First-principles data

1. triclinic C22H42N4NiO6 (P-1): r²SCAN+rVV10 valence-band hole effective mass at an angle of 5° to c 11 mₑ